First-principles data

HSE gives orthorhombic ordered PbGe0.25Sn0.75 (Amm2) a min. optical phonon freq. at Γ (imag. as negative) of 20.58 cm⁻¹.
GGA-PBEsol predicts that monoclinic Al3InAs2SbP (Pm) (on the lattice of InGa3As2SbP) has a min. optical phonon freq. at Γ (imag. as negative) of 40.94 cm⁻¹.
rVV10 gives triclinic GaAuTe2 (P1) (-1% biaxial strain in the (001) plane) a min. optical phonon freq. at Γ (imag. as negative) of 24.10 cm⁻¹.
PET-OMAD-S (machine-learned potential) gives Ti3Ru2Au (P4/mmm) a min. optical phonon freq. at Γ (imag. as negative) of 61.90 cm⁻¹.
GGA-PBEsol predicts that cubic Li2RbAs (Fm-3m) has a min. optical phonon freq. at Γ (imag. as negative) of 96.00 cm⁻¹, an average high-frequency dielectric constant of 7.984, an orientationally averaged refractive index in the long-wavelength limit of 2.826 and a linear birefringence (e-ray index minus o-ray index) of 0.000.
PET-MAD-S 1.6 (machine-learned potential) gives trigonal BiZnRbF6 (P312) a min. optical phonon freq. at Γ (imag. as negative) of -57.21 cm⁻¹.
r²SCAN gives orthorhombic V2Ti (Cmmm) a min. optical phonon freq. at Γ (imag. as negative) of 95.27 cm⁻¹.
optB88-vdW gives orthorhombic ZnCa3O4 (Cmmm) a min. optical phonon freq. at Γ (imag. as negative) of 35.66 cm⁻¹.
HSE gives rhombohedral InVO3 (R-3) a min. optical phonon freq. at Γ (imag. as negative) of 141.2 cm⁻¹.
GGA-PBEsol gives monoclinic VTa2ZrSi2 (Cm) a min. optical phonon freq. at Γ (imag. as negative) of 113.8 cm⁻¹, a λep of 0.479 and an electronic mean free path at T = 300 K of 3.325 nm.
GGA-PBEsol predicts that orthorhombic ZnNiLa2 (Amm2) (at 3 GPa) has a min. optical phonon freq. at Γ (imag. as negative) of 56.53 cm⁻¹.
GGA-PBEsol gives MgMoPd6 (P4/mmm) a min. optical phonon freq. at Γ (imag. as negative) of 110.9 cm⁻¹, a phonon contribution to the basal-plane electrical resistivity at 300 K of 27.69 μΩ-cm, a c-axis resistivity due to electron-phonon scattering at 300 K of 132.1 μΩ-cm, a λep of 0.216 and an electronic mean free path at T = 300 K of 8.810 nm.
Hartree-Fock predicts that monoclinic Ga2S2Se (Cc) has a min. optical phonon freq. at Γ (imag. as negative) of 73.61 cm⁻¹.
r²SCAN gives orthorhombic GePtS2Se2 (Imm2) a min. optical phonon freq. at Γ (imag. as negative) of 83.45 cm⁻¹, a lattice thermal conductivity (κxx + κyy + κzz)/3 at 300 K of 9.888 W/mK and a κl,avg (300 K, no isotope scattering) of 10.09 W/mK.
GGA-PBEsol gives tetragonal Ag2PdY3 (P4/mmm) (at 1.5 GPa) a min. optical phonon freq. at Γ (imag. as negative) of 61.75 cm⁻¹.
GGA-PBEsol gives Mg2Pt3Si (R-3m) a min. optical phonon freq. at Γ (imag. as negative) of -45.30 cm⁻¹.
MACE-MPA-0 (machine-learned potential) predicts that rhombohedral FeBiO3 (-1% uniaxial strain along [0001]) has a min. optical phonon freq. at Γ (imag. as negative) of 83.00 cm⁻¹.
GGA-PBEsol predicts that orthorhombic CaLiN (Pnma) has a min. optical phonon freq. at Γ (imag. as negative) of 128.7 cm⁻¹, a lattice thermal conductivity (κxx + κyy + κzz)/3 at 300 K of 8.442 W/mK and a κl,avg (300 K, no isotope scattering) of 8.570 W/mK.
r²SCAN predicts that BaMg2Sb2 (C2/c) has a min. optical phonon freq. at Γ (imag. as negative) of 45.79 cm⁻¹, a lattice thermal conductivity (κxx + κyy + κzz)/3 at 300 K of 0.855 W/mK and a κl,avg (300 K, no isotope scattering) of 0.860 W/mK.
r²SCAN gives rhombohedral ordered Cd0.6Zn0.4S (R3m) a min. optical phonon freq. at Γ (imag. as negative) of 30.44 cm⁻¹, a lattice thermal conductivity (κxx + κyy + κzz)/3 at 300 K of 6.622 W/mK, a 300 K lattice thermal conductivity (LTC) transverse to the c axis of 7.371 W/mK and a κl,avg (300 K, no isotope scattering) of 6.819 W/mK.
r²SCAN gives stannite-type InZn2CuS4 a min. optical phonon freq. at Γ (imag. as negative) of 82.65 cm⁻¹, a lattice thermal conductivity (κxx + κyy + κzz)/3 at 300 K of 13.01 W/mK, a 300 K lattice thermal conductivity (LTC) transverse to the c axis of 13.06 W/mK, a lattice thermal conductivity in the c direction at 300 K of 12.91 W/mK and a κl,avg (300 K, no isotope scattering) of 13.20 W/mK.
GGA-PBEsol gives orthorhombic Y3PS2 (Immm) a min. optical phonon freq. at Γ (imag. as negative) of 115.3 cm⁻¹.
HSE12 predicts that cubic AlTi3B (Pm-3m) has a min. optical phonon freq. at Γ (imag. as negative) of 218.0 cm⁻¹.
r²SCAN predicts that Heusler Co2MnGa (Fm-3m) (+4.5% uniaxial strain along [111]) has a min. optical phonon freq. at Γ (imag. as negative) of 187.3 cm⁻¹.
r²SCAN predicts that tetragonal La2O2Se (I4/mmm) (+1% biaxial strain in the (001) plane) has a min. optical phonon freq. at Γ (imag. as negative) of 66.11 cm⁻¹, a lattice thermal conductivity (κxx + κyy + κzz)/3 at 300 K of 6.967 W/mK, a 300 K lattice thermal conductivity (LTC) transverse to the c axis of 8.685 W/mK, a lattice thermal conductivity in the c direction at 300 K of 3.531 W/mK and a κl,avg (300 K, no isotope scattering) of 7.087 W/mK.
GGA-PBEsol predicts that chalcopyrite MgSiAs2 (at 2 GPa) has a min. optical phonon freq. at Γ (imag. as negative) of 65.48 cm⁻¹.
r²SCAN predicts that tetragonal CuPd3Fe2 (P4/mmm) has a min. optical phonon freq. at Γ (imag. as negative) of 80.05 cm⁻¹.
r²SCAN gives Mg2Zn3S4Se (R3m) a min. optical phonon freq. at Γ (imag. as negative) of 36.90 cm⁻¹.
N12 gives cubic InLiRb2F6 (Fm-3m) a min. optical phonon freq. at Γ (imag. as negative) of 90.52 cm⁻¹, an average high-frequency dielectric constant of 2.175, an orientationally averaged refractive index in the long-wavelength limit of 1.475 and a linear birefringence (e-ray index minus o-ray index) of 0.000.
MACE-MPA-0 (machine-learned potential) predicts that tetragonal CoNbTi4 (P4/mmm) (+4.5% shear strain between [001] and [100]) has a min. optical phonon freq. at Γ (imag. as negative) of 66.34 cm⁻¹.
r²SCAN gives hexagonal PbFe3Si2 (P-6m2) a min. optical phonon freq. at Γ (imag. as negative) of 109.9 cm⁻¹.
GGA-PBEsol gives tetragonal Al2ZnTi3 (P4/mmm) a min. optical phonon freq. at Γ (imag. as negative) of 121.6 cm⁻¹, a phonon contribution to the basal-plane electrical resistivity at 300 K of 20.40 μΩ-cm, a c-axis resistivity due to electron-phonon scattering at 300 K of 53.70 μΩ-cm, a λep of 0.387 and an electronic mean free path at T = 300 K of 4.717 nm.